clean RuAl(110), ordered monolayer of the carboxylic acid C13H26O2 (R-COOH → RCOO* + ½ H2, R = dodecyl), 3.99 molecules per nm², 1 per cell by r2SCAN+rVV10 on rev-vdW-DF2 geometries (remark: this kind of calculation missed its lab check; r2SCAN+rVV10's magnetism here may be an artefact; such changes were mostly too negative) => ΔΦ -1.10 eV
bare Al(111), ordered monolayer of the phosphonic acid C8H19O3P (R-PO(OH)2 → RPO3H* + ½ H2, R = octyl), 4.15 molecules per nm², 2 per cell by r2SCAN+rVV10 on rev-vdW-DF2 geometries (remark: this kind of calculation missed its lab check; such changes were mostly too negative; a thicker slab binds a little more weakly) => ΔΦ -1.90 eV
bare wurtzite ZnO(10-10), ordered monolayer of the thiol C11H25NS (R-SH → RS* + H*, R = 11-aminoundecyl, H* on a surface anion), 4.47 molecules per nm², 3 per cell by BEEF-vdW on rev-vdW-DF2 geometries (remark: this kind of calculation missed its lab check; such changes were mostly too negative) => coating-induced work function change Δφ from the vacuum level shift under flat-band conditions -1.56 eV
bare rutile TiO₂(110), ordered monolayer of the alcohol C12H26O (R-OH → RO* + H*, R = dodecyl, H* on a surface anion), 3.49 molecules per nm², 2 per cell by optB88-vdW on rev-vdW-DF2 geometries (remark: this kind of calculation missed its lab check; sensitive to the slab's thickness; such changes were mostly too negative; protons moved, so the layer isn't quite the equation's product) => coating-induced work function change Δφ from the vacuum level shift under flat-band conditions -1.68 eV
bare (11̄02)-oriented α-Al₂O₃ substrate, ordered monolayer of the phosphonic acid C10H6F17O3P (R-PO(OH)2 → RPO3H* + H*, R = 1H,1H,2H,2H-perfluorodecyl, H* on a surface anion), 3.08 molecules per nm², 3 per cell by optB88-vdW on rev-vdW-DF2 geometries (remark: this kind of calculation missed its lab check; such changes were mostly too negative; protons moved, so the layer isn't quite the equation's product) => coating-induced work function change Δφ from the vacuum level shift under flat-band conditions 0.71 eV
clean AlN(101̄0), ordered monolayer of the carboxylic acid C7HF5O2 (R-COOH → RCOO* + H*, R = pentafluorophenyl, H* on a surface anion), 3.24 molecules per nm², 2 per cell by optB88-vdW on rev-vdW-DF2 geometries (remark: this kind of calculation missed its lab check; such changes were mostly too negative) => coating-induced work function change Δφ from the vacuum level shift under flat-band conditions -0.74 eV
ZrO₂(1̄11) (monoclinic, clean surface), ordered monolayer of the amine C6H7N (R-NH2 → RNH2*, R = phenyl), 2.25 molecules per nm², 1 per cell by r2SCAN+rVV10 on rev-vdW-DF2 geometries (remark: this kind of calculation missed its lab check; such changes were mostly too negative) => coating-induced work function change Δφ from the vacuum level shift under flat-band conditions -1.13 eV
bare rutile SnO₂(110), ordered monolayer of the carboxylic acid C7HF5O2 (R-COOH → RCOO* + H*, R = pentafluorophenyl, H* on a surface anion), 3.11 molecules per nm², 2 per cell by BEEF-vdW on rev-vdW-DF2 geometries (remark: this kind of calculation missed its lab check; sensitive to the slab's thickness; such changes were mostly too negative) => coating-induced work function change Δφ from the vacuum level shift under flat-band conditions -0.54 eV
bare tetragonal SrTiO3(001), TiO2-ended, ordered monolayer of the sulfonic acid C8H18O3S (R-SO3H → RSO3* + H*, R = octyl, H* on a surface anion), 4.95 molecules per nm², 3 per cell by BEEF-vdW on rev-vdW-DF2 geometries (remark: this kind of calculation missed its lab check; such changes were mostly too negative) => coating-induced work function change Δφ from the vacuum level shift under flat-band conditions -0.25 eV